According to HSE06, Ba$_2$ScO$_4$ (space group #139) (remark: doubtful: it includes the strain energy of another functional's geometry) has a formation energy of -2.72 eV per atom.

At the SevenNet-l3i5 (machine-learned potential) level, Ir3CoSi2 (space group Pmc21) shows a formation energy of -0.49 eV per atom.

According to r2SCAN, ZrPtGe (space group #62) has a formation energy of -1.07 eV per atom.

At the PBEsol level, Sc$_4$RhPd$_3$ (space group #123) shows a formation energy of -0.92 eV per atom.

According to mBEEF, PtCu$_8$ (space group #139) (remark: doubtful: it includes the strain energy of another functional's geometry) has a formation energy of -0.08 eV per atom.

According to HSE06, HfZr$_5$C$_3$O$_2$ (space group #8) has a formation energy of -1.65 eV per atom.

According to MACE-MPA-0 (machine-learned potential), TiMoSeTe3 (space group C2/m) (remark: doubtful: it includes the strain energy of another functional's geometry) has a formation energy of -0.54 eV per atom.

According to N12, a sheet of NbMo2S5Se (space group Cm) (1 layer) (remark: doubtful: it includes the strain energy of another functional's geometry) has a formation energy of -0.91 eV per atom.

According to PBEsol, Fr$_6$H$_2$Br$_3$F (space group #8) has a formation energy of -1.34 eV per atom.

At the BEEF-vdW level, HfWN2 (space group P-6) shows a formation energy of -0.93 eV per atom.

According to LDA, CaHgBr$_2$ (space group #166) (remark: doubtful: it relaxed to a cell whose proportions differ from the given one's by over 8%) has a formation energy of -1.65 eV per atom.

At the PET-OMat-S (machine-learned potential) level, BaTiNiAs$_2$ (space group #119) shows a formation energy of -0.88 eV per atom.